First-principles data

r2SCAN + T-matrix and Boltzmann transport run on cubic magnesium monoxide (space group #225), interstitial As, [defect] = 1×10²⁰ cm⁻³, q = -1, ignoring scattering from mobile carriers (remark: this method missed its lab check on dopants that give free carriers; the defect's scattering is probably a little low) finished: mean defect-induced phonon scattering rate at 2 THz = 32 ns⁻¹, mean defect-induced phonon scattering rate at 3 THz = 480 ns⁻¹, mean defect-induced phonon scattering rate at 4 THz = 720 ns⁻¹, mean defect-induced phonon scattering rate at 6 THz = 340 ns⁻¹, mean defect-induced phonon scattering rate at 8 THz = 260 ns⁻¹, mean defect-induced phonon scattering rate at 12 THz = 350 ns⁻¹